First-principles data

| Formula | Case | Method | Cell volume per cation at the saddle point [Å³] | Computed energy gap (at the transition state) [eV] |
|---|---|---|---|---|
| polar orthorhombic (Pca21) HfO2 with N on 3.12% of the anion sites and compensating vacancies on 1.56% of the O sites | (001) film at 0% biaxial strain, Hf32O61N2 cell, uniform polarization reversal with oxygen crossing the cation planes, through Pbcm | r2SCAN+rVV10 | 32.67 | 3.1 |